Simulation summary

r2SCAN + spin-orbit coupling gives tetragonal SnNi2Zr2 (P4/mbm, no. 127) (remark: not checked against measurements; the lattice has imaginary phonons at 295 K in one or more functionals) a spin-summed Fermi surface area of 18.3 Å⁻², an average Fermi velocity of 4.59 ×10⁵ m/s and a g(EF), electronic density of states per atom at the Fermi level of 0.453 states/(eV atom).